NRuW (#129) by DFT (PBEsol) -> volume 11.4 Å³/atom
WCu2Pt (P4/mmm) by DFT (PBE) -> volume 14.1 Å³/atom